Simulation summary

crystal; method; remark; result
film of KCl(100) on tetragonal BaTiO3(100); r2SCAN+rVV10; -; "work of separation 0.411 J/m²; shortest distance across 2.61 Å; interface dipole -0.850 eV"
Fm-3m TaC(100) on P-3m1 PtSe2(0001); r2SCAN+rVV10; -; "work of separation 1.04 J/m²; shortest distance across 2.75 Å; contact potential -1.27 eV"
film of Ag(100) on NbB(010); r2SCAN+rVV10; -; "work of separation 2.70 J/m²; shortest distance across 2.73 Å; contact potential 0.228 eV"
film of NaCl(100) on AgLaOS(102); r2SCAN+rVV10; -; "work of separation 0.670 J/m²; shortest distance across 2.27 Å; interface dipole -0.590 eV"
film of LaS(100) on HgIn(11-20); r2SCAN+rVV10; -; "work of separation 1.32 J/m²; shortest distance across 3.31 Å; contact potential -2.08 eV"
Co(0001) bonded to In2O3(110) (bixbyite structure); r2SCAN+rVV10; this method failed a lab check: a work of adhesion's change between two substrates; "work of separation 2.00 J/m²; work of adhesion (at most twice the metal's surface energy) 2.00 J/m²; contact angle 102 degrees"
film of ferroelectric orthorhombic HfO2(100) on B(01-12); r2SCAN+rVV10; -; "work of separation 2.79 J/m²; shortest distance across 1.46 Å; interface dipole -1.06 eV"
film of CaF2(110) on K3OI(110); r2SCAN+rVV10; -; "work of separation 0.351 J/m²; shortest distance across 2.58 Å; interface dipole 0.291 eV"
W(110) bonded to Mo2N(101) (anti-anatase structure); r2SCAN+rVV10; -; "work of separation 4.76 J/m²; work of adhesion (at most twice the metal's surface energy) 4.76 J/m²; contact angle 77.5 degrees; spacing 1.39 Å"
F-43m LiZnN(100) on F-43m BeS(100), fit 2; r2SCAN+rVV10; -; "work of separation 2.69 J/m²; shortest distance across 1.60 Å; interface dipole -1.39 eV"
film of Sr(10-10) on MgAu(110); r2SCAN+rVV10; -; "work of separation 1.45 J/m²; shortest distance across 2.95 Å; contact potential -1.50 eV"
film of NaBr(100) on BeTe(110); r2SCAN+rVV10; -; "work of separation 0.163 J/m²; shortest distance across 2.39 Å; interface dipole -0.852 eV"